Simulation summary

- Ru2PtNi [P4mm], (110) surface, 9.5 Å film: r2SCAN vacuum work function 5.0 eV
- NbWS4 [Pm], 2D sheet, 2 layers: PBE vacuum work function 5.8 eV
- TiSi (titanium monosilicide) [Cmmm], Ti-site Ta, 1 in 16: PBE a 3.629 Å, b-axis length 4.256 Å, unit-cell parameter c 3.807 Å, mean distance between the dopant and its 12 nearest neighbours 2.784 Å, lattice volume change on a per-atom basis 0.561 %
- GaAl [Aem2], (100) surface, 4.6 Å film: LDA DOS within ~0.2 eV of EF 0.481 states/eV per atom
- CrCoCu [Imm2], (010) surface, 8.7 Å film: PBEsol (remark: doubtful) vacuum work function 4.8 eV
- V2Cl2FBr3, 2D sheet: WC (remark: doubtful) vacuum work function 5.7 eV
- Zn3Al2S6 [R3], S-site As (site 3 of 4), 1 in 18: PBEsol calculated max. energy gap near EF 1.300 eV, calculated E_LUMO − E_HOMO 0.500 eV
- ScAlN2 [P4/mmm], (110) surface, 6.4 Å film: PBEsol surface energy 1.2 J m-2